First-principles data

monoclinic BaZrAsPO8 (space group Cm, monoclinic), -1.6% biaxial strain in the (001) plane | HSE06+BSE | lowest direct exciton binding energy 1.211 eV | energy of the first bright exciton 4.988 eV | RI at 589 nm (incl. excitons) 1.845